When thorium at the coincidence-lattice interface of iridium (111) with the oxygen-terminated (0001) face of α-quartz SiO2 (lowest-energy site, one solute atom per 0.83 nm², 13:4 surface unit cell match, twist angle 13.9°, SiO2 strain -0.4% and -0.4%) is calculated with r²SCAN (remark: an idealized interface, with no sites tried inside the SiO2; the partner has distorted), the nearest O neighbor distance of the Th solute is 2.30 angstrom, the nearest Si neighbor distance of the Th solute is 2.94 angstrom, the nearest Ir neighbor distance of the Th solute is 3.04 angstrom, the Th solute charge from Bader analysis is 2.48 e and the site volume of the Th solute from Voronoi tessellation is 16.4 Å^3.